First-principles data

With r²SCAN, we obtain for Ca2AuAl (P21/m) an electric field gradient Vzz at Au of -18.0 ×10²¹ V/m², an EFG asymmetry parameter η at the Au site of 0.69, an absolute value of eQV_zz/h at the gold nucleus of 238 MHz and a maximum gold nuclear quadrupole resonance (NQR) frequency of 128 MHz.